crystal  system  theory  remark  dopant or impurity segregation energy, bulk Cu substitutional site as zero (negative if trapped) [eV]
Pb at the fcc Cu Σ5 (210)[001] symmetric tilt GB  substituting on the most open Cu site, one solute atom per 0.86 nm²  r2SCAN  this method missed its lab check  -1.19